A (100)-oriented surface of BaRuIrAs2 (I-4m2) (8.2-Å-thick slab) was studied in GGA-PBEsol, where its density of states within about 0.2 eV of the Fermi level equals 0.642 states/eV per atom.
The (11-20) surface of HfZr2TiN4 (P3m1) (7.7 Å film) was studied in r²SCAN, where its density of states within about 0.2 eV of the Fermi level equals 0.497 states/eV per atom.